Task: estimate the r2SCAN result for Cl at an interstitial site in trimolybdenum silicide [Pm3̄n, #223] (other low-energy Cl position, 1 Si + 3 Mo coordination, distance to nearest ideal Si site 1.39 Å).
Answer: minimum Cl-Si distance 2.03 Å and minimum Cl-Mo distance 2.17 Å